DFT results

According to r²SCAN+rVV10, the band of the bend of OH bonded to two Al (the 2nd highest in wavenumber of 7 such; 2 modes per cell) at the reacting site before the step O-H* + (O)2MoF4* → (O)3MoF3* + HF (earlier: MoF6 binds at O-H and loses F as HF, then the grafted group loses F as HF to another O-H) on hydroxylated α-Al2O3(0001), with 15.3 bridging OH per nm² (1.4 nm² cell) (remark: not checked against measurements) has an infrared band strength per cell for out-of-plane polarisation of 9.2 km/mol.